{"formula": "Cs₂Ag₂SnTe₄", "sg": "Fmm2, orthorhombic", "xc": "r2SCAN+rVV10", "electron effective mass mn* (density of states) [m₀]": 0.43, "effective DOS Nc (T = 300 K) [cm⁻³]": 7.2e+18, "energy separation between the two lowest conduction bands [eV]": 1.75, "valence-band hole effective mass [m₀]": 0.73, "hole DOS effective mass [m₀]": 1.2, "effective density of states in the valence band at room temperature [cm⁻³]": 3.1e+19}
{"formula": "CaIn₆", "sg": "P4/nbm, tetragonal", "xc": "r2SCAN", "unscreened intraband plasma energy [eV]": 4.13, "lowest of the three principal unscreened plasma energies [eV]": 3.54, "energy of the lowest plasmon mode [eV]": 11.12, "plasmonic quality factor −ε1/ε2 at 633 nm": 0.31, "αs (opaque sample) [%]": 30, "visible light transmittance of a 10 nm film [%]": 12}
{"formula": "Ca2AuAs2", "sg": "C2/m", "xc": "r2SCAN", "average QTAIM charge of Ca [e]": 1.44, "average QTAIM charge of Au [e]": -0.77, "average QTAIM charge of As [e]": -1.05}
{"formula": "WSb₂O₆", "sg": "Aea2, orthorhombic", "xc": "r2SCAN shifted to the HSE06 gap", "refractive index na at 589 nm": 2.36, "real part of the refractive index for E ∥ b at 589 nm": 2.53, "index of refraction along c at a wavelength of 589 nm": 2.39, "observed": "WSb2O6 (tungstibite, P21212): refractive index 2.4 (single crystal, at 589 nm, middle principal value), refractive index 2.285 (single crystal, at 589 nm, least principal value)"}
{"formula": "Hf₃CTe", "sg": "Cmcm, orthorhombic", "xc": "r2SCAN", "maximum ρλ over the transport axes [×10⁻¹⁶ Ω m²]": 51.2}
{"formula": "La₂MgIn₉", "sg": "P4/mmm, tetragonal", "xc": "r2SCAN", "maximum ρλ over the transport axes [×10⁻¹⁶ Ω m²]": 20.3}
{"formula": "Sr₂SnGeSe₄", "sg": "P2/m, monoclinic", "xc": "r2SCAN+rVV10", "m*h (9° off [101]) [m₀]": 0.51, "mh* along b [m₀]": 0.71, "m*h (9° off [101̄]) [m₀]": 1.0}
{"formula": "Na₂SeO₃ (disodium selenite)", "sg": "P2₁/c, monoclinic", "xc": "r2SCAN", "incompressibility [GPa]": 38}